Calculated properties

compound, space group, functional, formation energy [eV per atom]
Ge1 Ir1 Th1, No. 62, r2SCAN, -0.97
C2 Th1 Zn2, No. 164, HSE06+D3, 0.03
Br1 Ga2 I1, No. 8, r2SCAN+D4, -0.50
Cl1 Cs6 F1 Te2, No. 225, r2SCAN+rVV10, -1.76